Computed values

amorphous indium gallium zinc oxide with an atomic ratio of In:Ga:Zn = 5:1:6, In atom (neighbours O at 2.04, 2.11 and 2.11 Å; nearest metal Zn at 2.97 Å; 1.75 Å from the defect) with the most spin in its sphere at an O vacancy holding one H (charge 0; as H on metal; the missing O was bonded to 2 In and 2 Zn; nearest metals In at 1.7 Å, In at 2.1 Å, Zn at 2.5 Å, Zn at 2.7 Å and Zn at 2.9 Å) by HSE06 on r2SCAN geometries (remark: a learned potential made the glass; it may ionize in a larger cell; this form is never the stable one in HSE06) → spin-up minus spin-down s-electron count in the atomic PAW sphere 0.161 electrons, p component of the local spin magnetization in the PAW sphere 0.097 electrons, d contribution to the atomic spin moment inside the PAW sphere 0.003 electrons